Computed values

| Crystal | Symmetry | Functional | Result |
|---|---|---|---|
| Li2Mn2OS2 | I4/mmm | r2SCAN+rVV10 | enthalpy of formation -1.44 eV per atom |
| Ac<sub>2</sub>MgSb<sub>4</sub> | P-4m2, tetragonal | DFT-r2SCAN | ρ<sub>calc</sub> 6.89 g cm⁻³; decomposition energy ΔE<sub>d</sub> (compound minus competing phases) 21 meV atom⁻¹; atomization energy per atom 3.68 eV per atom; DOS(E<sub>F</sub>) 0.23 per eV per atom |
| Cr<sub>2</sub>UO<sub>6</sub> | P-31m, trigonal | r2SCAN+U | computed smallest direct gap 1.22 eV |
| WMo<sub>5</sub>BC<sub>3</sub> | Amm2, orthorhombic | DFT-r2SCAN | average volume per atom 11.5 Å³ per atom |
| Hg<sub>2</sub>Ti<sub>5</sub>O<sub>12</sub> | P-4, tetragonal | DFT-PBE | enthalpy of formation -2.41 eV per atom |
| Rb2CrBr4 | P21/c | r2SCAN+rVV10 | magnetic moment 0.00 μB/atom |
| Na<sub>2</sub>MnFeH<sub>6</sub> | R3m, rhombohedral | DFT-PBE | enthalpy of formation -0.02 eV per atom |
| RbCu2Br3 | Cmcm | r2SCAN+rVV10 | average volume per atom 27.1 Å³ per atom |
| PtGa2I8 | C2/m | rev-vdW-DF2 | magnetic moment 0.00 μB/atom |
| RbBaAlF<sub>6</sub> | P6<sub>3</sub>mc, hexagonal | DFT-HSE06 | computed smallest direct gap 9.90 eV |
| RaBa<sub>3</sub>Nb<sub>2</sub>O<sub>9</sub> | P321, trigonal | DFT-r2SCAN | average volume per atom 17.1 Å³ per atom |
| K<sub>2</sub>Mn<sub>2</sub>(SeO<sub>3</sub>)<sub>3</sub> | R3m, rhombohedral | r2SCAN+U | ρ<sub>calc</sub> 3.86 g cm⁻³; decomposition energy ΔE<sub>d</sub> (compound minus competing phases) -2 meV atom⁻¹ |
| CsLiHg<sub>2</sub>Br<sub>6</sub> | P-1, triclinic | DD-RSH-CAM with spin-orbit coupling | offset of the lowest direct gap above the band gap calculated with DD-RSH-CAM 0.18 eV |
| Ru<sub>2</sub>Al<sub>3</sub> | P-3m1, trigonal | DFT-r2SCAN | magnetic moment 0.00 μB/atom |
| Tl2TeBr6 | I4/m | rev-vdW-DF2 | ρ<sub>calc</sub> 5.70 g cm⁻³; decomposition energy ΔE<sub>d</sub> (compound minus competing phases) -45 meV atom⁻¹ |
| Cs4FeS2I2 | Immm | DFT-r2SCAN | average volume per atom 43.1 Å³ per atom |